Q: What does PBEsol (partly with r2SCAN force constants) + T-matrix and Boltzmann transport give for Cd on C's site in 3C-SiC in F-43m (charge +1, 3 unpaired electrons, no free-carrier scattering) (remark: the same calculation in r2SCAN missed its lab check on dopants that give free carriers; the defect's scattering is probably a little low; leaves out scattering by the defect's spin or reorientation; may not be converged in the phonon mesh; from a small supercell, whose images affect the defect strongly)?
A: The critical defect density n_c for a 10% loss of lattice thermal conductivity (LTC) at 300 K is 3.2e+18 per cm³ and the critical defect density n_c for a 50% loss of lattice thermal conductivity (LTC) at 300 K is 4.5e+19 per cm³.